DFT results

LDA run on VCrCl4I2 (C2/m) (remark: not the ground state) finished: highest spin magnetic moment among all atomic sites = 2.396 μ_B